DFT results

Compound & Symmetry & Method & Remark & Result & experiment \\
\hline
LiInSe2 & I4_1/amd, tetragonal & DFT (r2SCAN) & - & density ρ 5.294 g/cm3; average nearest-neighbor distance 2.697 angstrom; unit-cell parameter a 5.608 angstrom; cell length c 11.16 angstrom; mean distance between the selenium site and the 5 closest atoms 2.778 angstrom & LiInSe2 (orthorhombic, Pna21): density = 4.47 g/cm³ \\
NiCuIn & F-43m, cubic & DFT (r2SCAN) & - & density ρ 8.056 g/cm3; average nearest-neighbor distance 2.513 angstrom; unit-cell parameter a 5.803 angstrom; mean distance between the copper site and the 4 closest atoms 2.513 angstrom & - \\
BaSrCaSiCl2 & Imm2, orthorhombic & DFT (r2SCAN) & - & density ρ 3.128 g/cm3; average nearest-neighbor distance 3.047 angstrom; average bond length from Ba to its 6 closest atoms 3.223 angstrom; average bond length from Ca to its 6 closest atoms 3.181 angstrom & - \\
ZnGa2GeN4 & Pm, monoclinic & DFT (r2SCAN) & - & density ρ 6.074 g/cm3; average nearest-neighbor distance 1.891 angstrom; unit-cell parameter a 5.183 angstrom; b 3.158 angstrom; cell length c 5.570 angstrom; conventional unit cell angle β 90.01 degrees & - \\
LaAg2Al & Fm-3m & DFT (r2SCAN) & - & density ρ 7.165 g/cm3; average nearest-neighbor distance 3.062 angstrom; unit-cell parameter a 7.073 angstrom; mean distance between the lanthanum site and the 8 closest atoms 3.062 angstrom & - \\
Ni2PdPt3Sb6 & R-3, rhombohedral & DFT (r2SCAN) & - & density ρ 10.86 g/cm3; average nearest-neighbor distance 2.671 angstrom; unit-cell parameter a 7.104 angstrom; cell length c 16.16 angstrom; average bond length from Ni to its 8 closest atoms 2.673 angstrom; average bond length from Pd to its 8 closest atoms 2.741 angstrom & - \\
TaMo5 & C2/m, monoclinic & DFT (r2SCAN) & - & density ρ 11.44 g/cm3; average nearest-neighbor distance 2.734 angstrom; unit-cell parameter a 9.521 angstrom; b 4.489 angstrom; cell length c 5.490 angstrom; conventional unit cell angle β 125.2 degrees & - \\
GaAl4N5 & I-4, tetragonal & DFT (r2SCAN) & - & density ρ 3.876 g/cm3; average nearest-neighbor distance 1.896 angstrom; unit-cell parameter a 6.948 angstrom; cell length c 4.396 angstrom; average bond length from N to its 4 closest atoms 1.903 angstrom & - \\
Cs3P & P6/mmm, hexagonal & DFT (r2SCAN) & - & density ρ 2.756 g/cm3; average nearest-neighbor distance 3.647 angstrom; unit-cell parameter a 6.494 angstrom; cell length c 7.088 angstrom; mean distance between the Cs site and its first-shell neighbors 3.720 angstrom & - \\
Nb8NiRu3 & C2/m, monoclinic & DFT (r2SCAN) & - & density ρ 9.321 g/cm3; average nearest-neighbor distance 2.736 angstrom; unit-cell parameter a 9.075 angstrom; b 9.038 angstrom; cell length c 5.304 angstrom; conventional unit cell angle β 115.2 degrees & - \\
ScClBr2 & C2/m, monoclinic & HSE06+D3 & - & density ρ 3.243 g/cm3; average nearest-neighbor distance 2.571 angstrom; unit-cell parameter a 6.712 angstrom; b 11.31 angstrom; cell length c 6.826 angstrom; conventional unit cell angle β 108.3 degrees & - \\
Y3GaInN5 & Imm2 & DFT (r2SCAN) & - & density ρ 6.463 g/cm3; average nearest-neighbor distance 2.314 angstrom; unit-cell parameter a 3.347 angstrom; b 4.807 angstrom; cell length c 16.65 angstrom; mean distance between the yttrium site and the 6 closest atoms 2.388 angstrom & - \\
TaTi3Au2 & Amm2, orthorhombic & DFT (r2SCAN) & - & density ρ 11.65 g/cm3; average nearest-neighbor distance 2.856 angstrom; unit-cell parameter a 4.098 angstrom; b 4.104 angstrom; cell length c 12.17 angstrom; mean distance between the titanium site and the 14 closest atoms 3.053 angstrom & - \\
InAlO2 & Pna2_1, orthorhombic & hybrid DFT (HSE06) & - & density ρ 4.456 g/cm3; average nearest-neighbor distance 1.892 angstrom; unit-cell parameter a 5.673 angstrom; b 8.130 angstrom; cell length c 5.617 angstrom; mean distance between the indium site and the 4 closest atoms 2.717 angstrom & - \\
Au2InGaO4 & Pnnm, orthorhombic & DFT (r2SCAN) & - & density ρ 10.01 g/cm3; average nearest-neighbor distance 2.036 angstrom; unit-cell parameter a 5.490 angstrom; b 12.32 angstrom; cell length c 3.151 angstrom; mean distance between the gold site and the 2 closest atoms 2.068 angstrom & - \\
Ta2AlC & R3m, rhombohedral & DFT (r2SCAN) & - & density ρ 11.66 g/cm3; average nearest-neighbor distance 2.341 angstrom; unit-cell parameter a 3.068 angstrom; cell length c 21.01 angstrom; mean distance between the aluminum site and the 12 closest atoms 2.960 angstrom & Ta2AlC (P63/mmc): density = 11.46 g/cm³ \\
Li2TlSbO4 & I-42m & DFT (r2SCAN) & - & density ρ 5.844 g/cm3; average nearest-neighbor distance 2.041 angstrom; unit-cell parameter a 5.457 angstrom; cell length c 7.709 angstrom; mean distance between the antimony site and the 4 closest atoms 1.891 angstrom & - \\
Cd5S2Se3 & Imm2, orthorhombic & DFT (r2SCAN) & - & density ρ 5.229 g/cm3; average nearest-neighbor distance 2.579 angstrom; unit-cell parameter a 4.264 angstrom; b 21.33 angstrom; cell length c 6.027 angstrom; mean distance between the cadmium site and the 4 closest atoms 2.612 angstrom & - \\
TaZrCN & P63mc & DFT (r2SCAN) & - & density ρ 10.44 g/cm3; average nearest-neighbor distance 2.227 angstrom; unit-cell parameter a 3.169 angstrom; cell length c 10.91 angstrom; mean distance between the zirconium site and the 6 closest atoms 2.337 angstrom & - \\
RbNaMg2As2 & P4mm, tetragonal & DFT (r2SCAN) & - & density ρ 3.146 g/cm3; average nearest-neighbor distance 2.917 angstrom; unit-cell parameter a 4.472 angstrom; cell length c 8.100 angstrom; mean distance between the rubidium site and the 13 closest atoms 3.787 angstrom & - \\
LaCuPdAu & Pmmm, orthorhombic & DFT (r2SCAN) & - & density ρ 10.53 g/cm3; average nearest-neighbor distance 2.906 angstrom; unit-cell parameter a 3.923 angstrom; b 4.289 angstrom; cell length c 4.741 angstrom; mean distance between the copper site and the 12 closest atoms 3.060 angstrom & - \\
Ca2HfOS3 & Immm, orthorhombic & hybrid DFT (HSE06) & - & density ρ 4.183 g/cm3; average nearest-neighbor distance 2.434 angstrom; unit-cell parameter a 3.999 angstrom; b 4.911 angstrom; cell length c 14.99 angstrom; mean distance between the calcium site and the 9 closest atoms 3.114 angstrom & - \\
Rb2LuGaBr6 & R-3, rhombohedral & DFT (r2SCAN) & - & density ρ 4.103 g/cm3; average nearest-neighbor distance 2.919 angstrom; unit-cell parameter a 8.175 angstrom; cell length c 18.78 angstrom; mean distance between the lutetium site and the 6 closest atoms 2.742 angstrom & - \\
Sr2LaFeO6 & Fm-3m, cubic & hybrid DFT (HSE06) & not the ground state & density ρ 5.512 g/cm3; average nearest-neighbor distance 2.101 angstrom; unit-cell parameter a 8.250 angstrom; mean distance between the strontium site and the 12 closest atoms 2.925 angstrom & - \\